Simulation summary

detailed balance with unit sticking on RPBE//rev-vdW-DF2 predicts that Mo(321) with adsorbed SiH₂F₂ (remark: the same calculation in rev-vdW-DF2 missed its lab check on binding energies; some starts fell apart, so it may be short-lived) has a log10 k_des(200 °C) in s⁻¹ of 2.0, a log10 k_des(300 °C) in s⁻¹ of 4.5 and a log10 k_des(400 °C) in s⁻¹ of 6.2.

detailed balance with unit sticking on rev-vdW-DF2 predicts that CHCOH adsorbed on Ru(10-11) (remark: this method missed its lab check on binding energies) has a log10 k_des(200 °C) in s⁻¹ of -23.9, a log10 k_des(300 °C) in s⁻¹ of -16.6 and a log10 k_des(400 °C) in s⁻¹ of -11.6.